Simulation summary

Compound; Symmetry; Case; Functional; Remark; Result
RbKCdO2; I4mm; -3% biaxial strain in the (001) plane; PBEsol+D3(BJ); -; average electron effective mass 0.67 m_e
YCuSTe; R-3m, rhombohedral; -; HSE; doubtful: it includes the strain energy of another functional's geometry; ΔHf -1.4 eV atom⁻¹
YGa3; Pm-3m, cubic; -; GGA-PBEsol; -; "electronic density of states near the Fermi level (within about 0.4 eV) 0.395 states/eV per atom; max. Γ phonon freq. (computed cell) 221.5 cm-1"
Rh2Cu7; P-31m; -; r²SCAN+rVV10; -; electronic density of states near the Fermi level (within about 0.2 eV) 0.437 states/eV per atom
Ni2AuAl; F-43m, cubic; fixed Ni2AuSn cell; r²SCAN; -; "electronic density of states near the Fermi level (within about 0.2 eV) 0.705 states/eV per atom; average Fermi velocity 4.823 10⁵ m/s; largest local spin magnetic moment μ_spin 0.001 μ_B"
Fe2Si; P-62m; at 6 GPa; GGA-PBEsol; -; V/N 11 Å3/atom
cadmium fluoride (CdF2); Pnma, orthorhombic; +1% equibiaxial strain in (010); SevenNet-l3i5+D3(BJ) (machine-learned potential); -; "strain energy per atom 0.976 meV/atom; average in-plane normal stress (+ tensile, − compressive) 1.247 GPa"
Sn2Te3; R-3m, rhombohedral; +1.5% equibiaxial strain in (0001); optB88-vdW; -; calculated band gap 0.0 eV
Ta5Pd2; I4/mmm, tetragonal; -; EAM (force field); -; "GH 56.46 GPa; polycrystalline Young's modulus (Hill) 153.2 GPa; C11 224.1 GPa; C12 158.2 GPa; C13 156.5 GPa; C33 213.8 GPa"
Ti6CrSb2; Amm2, orthorhombic; -; GGA-PBEsol; -; longest Cr–neighbour distance in the first coordination sphere 2.438 Å
V5Pd; C2/m, monoclinic; -; HSE; -; electronic density of states near the Fermi level (within about 0.2 eV) 0.560 states/eV per atom
ZnGeS3; R-3; -; r²SCAN; -; V/N 20 Å3/atom